Ni3AuAl2 in P4/mmm
functional: r²SCAN
width of hyperbolic range: 0.00 eV
mean interband ε2 from 800 to 2500 nm: 30

InSb2O4Br in P4/mmm
functional: r²SCAN
hole mass (in the ab plane): 0.80 m_e
hole mass (along c): 0.90 m_e

Hg3Ta2(SO4)F10 in Fdd2
functional: r²SCAN+rVV10
mean Bader charge (Hg): 0.58 e
mean Bader charge (Ta): 3.26 e
mean Bader charge (S): 4.12 e
mean Bader charge (O): -1.38 e
mean Bader charge (F): -0.69 e

HfTiO4 in P1
functional: r²SCAN
nearest neighbours (Ti–O): 1.85 Å
nearest neighbours (Hf–O): 2.01 Å

K5BaNbP4 in Cc
functional: r²SCAN+rVV10
electron density of states mass: 4.2 m_e
effective density of conduction states at 300 K: 2.2e+20 per cm³
distance to the next conduction band: 0.13 eV
hole mass: 3.9 m_e
hole density of states mass: 2.7 m_e
effective density of valence states at 300 K: 1.1e+20 per cm³

TiZnInGa in Pmmm
functional: r²SCAN
interband ε2 (3 eV): 16
interband ε2 (5 eV): 15

HfMo4 in C2/m
functional: r²SCAN
states at the Fermi level per eV per atom of its element (Hf 5d): 0.51
states at the Fermi level per eV per atom of its element (Mo 4d): 0.43

YAlO2S in P4mm
functional: HSE06
calculated least direct gap: 4.67 eV
calculated band gap with spin-orbit coupling: 4.63 eV

AgTaCl6 in R-3
functional: r²SCAN+rVV10
volume: 24 Å³ per atom

NbWCr4 in F-43m
functional: r²SCAN
bulk modulus: 266 GPa

Mn3OF5 in C2/m
functional: HSE06
calculated least direct gap: 2.49 eV

Hf6N in P-31c
functional: r²SCAN
colour CIELAB (L*): 76
colour CIELAB (a*): 0.00
colour CIELAB (b*): -2
colour CIELAB (C*): 2